HfZr4Zn5 (P4/mmm), (110) facet, 9.3-Å-thick slab
functional: optB88-vdW
E_vac − EF: 4.30 eV

Na2Ta2SeS3 (P3m1), (11-20) facet, 8.5-Å-thick slab
functional: HLE17
E_vac − EF: 4.51 eV

Sr4HgPb2 (R-3m), (10-11) facet, 9.6-Å-thick slab
functional: r²SCAN+rVV10
E_vac − EF: 2.96 eV

Pd3Ag4 (Immm), (010) facet, 5.9-Å-thick slab
functional: r2SCAN
E_vac − EF: 4.60 eV

V3Mo3Al (P-1), (001) facet, 11.4-Å-thick slab
functional: HSE06
E_vac − EF: 4.44 eV

Au2AgZn4 (R-3m), (0001) facet, 6.9-Å-thick slab
functional: GAM
remark: doubtful
E_vac − EF: 4.07 eV

ZrFeSb (P63mc), (11-20) surface, 10.8 Å film
functional: GAM
E_vac − EF: 3.82 eV

Zr4AlAs (P4/mcc), (101) facet, 6.3-Å-thick slab
functional: r2SCAN
E_vac − EF: 3.51 eV

Ti3MoCo2Si3 (Amm2), (010) surface, 16.1 Å film
functional: r2SCAN
E_vac − EF: 4.09 eV

YPd2Si2 (I4/mmm), (100) facet, 12.3-Å-thick slab
functional: r2SCAN
E_vac − EF: 4.36 eV

Ta2V2CN3 (P3m1), (11-20) facet, 4.7-Å-thick slab
functional: r2SCAN
E_vac − EF: 3.77 eV

SiP, P_{Si}^0 defect in a sheet, cell size N_atoms = 64
functional: PBEsol
E_vac − EF: 4.31 eV

Pt3Pd (P6_3/mmc), (0001) facet, 9.3-Å-thick slab
functional: HISS
E_vac − EF: 5.80 eV

Sr2Ag, film with its surfaces parallel to the (101) planes, thickness of about 10 Å, with substitution of the outermost Sr by La
functional: HSE06
E_vac − EF: 2.75 eV

HoRh2B2C (I4/mmm), (100) facet, 3.7-Å-thick slab
functional: PBEsol
remark: not the ground state
E_vac − EF: 4.18 eV

Sc3RuAl3Sn2 (P-62m), (10-10) surface, 18.0 Å film
functional: HSE06
E_vac − EF: 3.52 eV

MgZr3 (Pmmn), (100) surface, 10.3 Å film
functional: PBEsol
E_vac − EF: 4.15 eV

Mg5Pt2 (C2/c), (001) facet, 3.7-Å-thick slab
functional: mTASK
E_vac − EF: 2.49 eV

Nb6Mo5Co (Immm), (001) facet, 6.7-Å-thick slab
functional: r2SCAN
E_vac − EF: 4.78 eV

PdNi4 (I4/m), (110) facet, 4.0-Å-thick slab
functional: HSE06
E_vac − EF: 4.24 eV

Ti3W3Al2 (R32), (10-10) facet, 8.2-Å-thick slab
functional: optB88-vdW
E_vac − EF: 4.20 eV

La2Zn6Ge3 (P-62m), (10-10) facet, 6.6-Å-thick slab
functional: LDA
E_vac − EF: 3.43 eV

NiGe, film with its surfaces parallel to the (10-10) planes, approximately 10 Å thick
functional: MGGAC
E_vac − EF: 4.84 eV

CoNi5 (Cmmm), (100) surface, 10.4 Å film
functional: HSE06
remark: doubtful: the run may have ended in a false, metastable or unconverged electronic or spin state
E_vac − EF: 4.24 eV